First-principles data

Zr2TiSe6 (space group P-3m1) by MACE-MPA-0 (machine-learned potential) → Voigt–Reuss–Hill shear modulus 36.76 GPa, Young's modulus E in the Hill approximation 95.74 GPa, C11 203.4 GPa, C12 50.55 GPa, C13 33.01 GPa, C33 116.9 GPa